Computed values

ScTaO₄ (P2₁2₁2, no. 18) was studied in HSE06, where its volume equals 12 Å³/atom.